r2SCAN predicts that Ga4Pd6Sr (P-6m2) has a bulk modulus K of 129 GPa. r2SCAN+rVV10 gives Rb2CmBr6 (P-3m1) a theoretical band gap of the insulating spin channel of 3.31 eV. r2SCAN+rVV10 shifted to the HSE06 gap gives patronite VS4 a refractive index n (λ → ∞) of 2.54, an electronic dielectric constant of 6.45, a 589 nm refractive index of 2.72, a long-wavelength Δn of 0.240, a 589 nm birefringence of 0.366 and a direct optical absorption onset E_onset at 1 μm⁻¹ of 2.74 eV. r2SCAN+U predicts that CoCd3Ca3O8 (R-3m) has a mean local plus induced spin moment per Co atom of 1 μ_B. r2SCAN predicts that Sc2RuAl3 (P63/mmc) has a principal EFG component Vzz at the Sc site of 2.14 ×10²¹ V/m², an EFG asymmetry parameter η at the Sc site of 0.00, a Sc quadrupolar coupling constant CQ (absolute value) of 11.4 MHz, a highest Sc NQR frequency of 2.44 MHz, a principal EFG component Vzz at the Ru site of -1.40 ×10²¹ V/m² and an EFG asymmetry parameter η at the Ru site of 0.00. r2SCAN shifted to the HSE06 gap gives TcSc6O12 (R-3) a refractive index n (λ → ∞) of 2.29, an electronic dielectric constant of 5.23, a 589 nm refractive index of 2.38, a long-wavelength Δn of 0.038, a 589 nm birefringence of 0.018 and a direct optical absorption onset E_onset at 1 μm⁻¹ of 1.80 eV. r2SCAN predicts that LaIr2GaSi (I4mm) has a Ga quadrupolar coupling constant CQ (absolute value) of 5.36 MHz, a highest Ga NQR frequency of 2.68 MHz, a principal EFG component Vzz at the Si site of 2.00 ×10²¹ V/m² and an EFG asymmetry parameter η at the Si site of 0.00. r2SCAN predicts that Zn4Pd2Ba3 (C2/m) has a Ba 5d partial density of states at the Fermi level per eV per Ba atom of 0.98, a Pd 4d partial density of states at the Fermi level per eV per Pd atom of 0.14 and a Zn 3d partial density of states at the Fermi level per eV per Zn atom of 0.006. r2SCAN+U predicts that Cr3KF9 (Amm2) has a Cr 3d partial density of states at the Fermi level per eV per Cr atom of 0.36 and a F 2p partial density of states at the Fermi level per eV per F atom of 0.016. r2SCAN predicts that TaAm3O6Cl3 (P6_3/m) has a theoretical band gap of the insulating spin channel of 4.08 eV. r2SCAN+rVV10 shifted to the HSE06 gap gives C3H4KN3OS3 (P-1) a refractive index n (λ → ∞) of 1.98, an electronic dielectric constant of 3.91, a 589 nm refractive index of 2.09, a long-wavelength Δn of 0.529, a 589 nm birefringence of 0.669 and an Abbe's number of 11. r2SCAN predicts that SnNb4C2P (P-6m2) has a Nb 4d orbital occupancy per atom of 4.1, an occupied Nb 4d band center relative to the Fermi level of -3.55 eV, a Sn 5s orbital occupancy per atom of 1.4, an occupied Sn 5s band center relative to the Fermi level of -7.96 eV, a Sn 5p orbital occupancy per atom of 2.7 and an occupied Sn 5p band center relative to the Fermi level of -3.62 eV.